DFT (r2SCAN) run on MnNi5P (space group P4/mmm, no. 123), (001) face finished: surface energy = 2.01 J/m²
HSE06+D3 run on MgZnTeSe (space group R3m, no. 160) finished: formation energy = -0.94 eV per atom
r²SCAN+rVV10 run on HgCd3Te4 (space group P-43m, no. 215) finished: magnetic moment = 0.00 μB per atom
G0W0@r²SCAN run on Sr3SbBO3 (space group P63/mmc, no. 194) finished: calculated excess of the least direct gap over the band gap by G0W0, before the exciton = 0.05 eV
RPBE run on LiPd6Zn2 (space group P42/mnm, no. 136), (301) face finished: adsorption energy of H by RPBE = -0.44 eV, adsorption energy of OOH by RPBE = 3.463 eV, adsorption energy of H less that of OOH by RPBE = -3.90 eV
DFT (r2SCAN) run on AgCr2Te4 (space group Fd-3m, no. 227) finished: bulk modulus = 55 GPa
DFT (r2SCAN) run on Mg5HgO6 (space group C2/m, no. 12) finished: magnetic moment = 0.00 μB per atom
DFT (r2SCAN) run on Y11NbF36 (space group P1, no. 1) (remark: the magnetic order is undecided) finished: largest atomic moment = 1.07 μB, magnetisation = 0.04 T, lead of parallel spins over the best other order = 0.0 meV per magnetic atom
r²SCAN+rVV10 run on K2Zn5As4 (space group Cmcm, no. 63) finished: shear modulus = 30 GPa, Young's modulus = 75 GPa
HSE06, as a correction to r²SCAN+rVV10 run on Li2MgSiO4 (space group Pc, no. 7), (010) face, atoms: as cut, against: water finished: ionisation energy by HSE06 = 6.31 eV, electron affinity by HSE06 = -0.66 eV
DFT (r2SCAN) run on HoTl (space group Pm-3m, no. 221) finished: density = 11.63 g/cm³, energy above competing phases = 18 meV/atom, states at Fermi level = 0.71 per eV per atom
DFT (r2SCAN) run on Ni7O8 (space group Fm-3m, no. 225) finished: largest atomic moment = 1.57 μB, magnetisation = 0.00 T, lead of parallel spins over the best other order = -168 meV per magnetic atom
DFT (r2SCAN) run on FeTe2 (space group Pa-3, no. 205) finished: largest atomic moment = 3.18 μB, magnetisation = 0.00 T, size of the spin polarisation at Fermi level = 0.00 %, lead of parallel spins over the best other order = -66 meV per magnetic atom
a learned potential, on slabs that it relaxed and DFT didn't run on SrAlSiN3 (space group Cc, no. 9) finished: mean surface energy of the equilibrium shape, from slabs that a learned potential relaxed and DFT didn't = 2.07 J/m², share of the equilibrium shape on its main form of face, from slabs that a learned potential relaxed and DFT didn't = 19 %, flatness of the equilibrium shape, from slabs that a learned potential relaxed and DFT didn't = 1.244, elongation of the equilibrium shape, from slabs that a learned potential relaxed and DFT didn't = 1.11, sphericity of the equilibrium shape, from slabs that a learned potential relaxed and DFT didn't = 0.94
DFT (r2SCAN) run on Ni4Ge3Si (space group P21/m) finished: formation energy = -0.31 eV per atom
r²SCAN+rVV10 run on CuCdAlS3 (space group C2221, no. 20) finished: formation energy = -0.89 eV per atom
DFT-PBEsol run on Sc2MgO (space group R-3m, no. 166), (10-17) face finished: surface energy = 1.22 J/m²
DFT (r2SCAN) run on Cu2CdGeSeS3 (space group Cm, no. 8), (001) face finished: surface energy = 0.36 J/m²
r²SCANh run on Ti15VS32 (space group C2/m, no. 12) (remark: the magnetic order is undecided) finished: magnetic moment = 0.02 μB per atom
DFT (r2SCAN) run on AcGe2 (space group I41/amd, no. 141) finished: volume = 26.2 Å³ per atom
GW (G0W0@r²SCAN) run on Bi3AsSe3 (space group P21/m, no. 11), start: r²SCAN finished: calculated band gap = 0.91 eV
hybrid DFT (HSE06) run on cubic BaTiO3 (space group Pm-3m) finished: magnetic moment = 0.00 μB per atom
DFT (r2SCAN) run on CuGa5O8 (space group F-43m, no. 216), interstitial Fe atom (Fe_i) (remark: with the framework broken) finished: binding energy of one added Fe atom = -3.37 eV
DFT (r2SCAN) run on Pt6Cu5In (space group C2/m, no. 12) finished: bulk modulus = 207 GPa